Simulation summary

Within r2SCAN meta-GGA, the (210) surface of PtSbTe (P213) is found to have a work function Φ of 4.59 eV.
Within r2SCAN meta-GGA, La3Pt4Zn4(011) surface (Immm, No. 71) is found to have a work function Φ of 2.92 eV.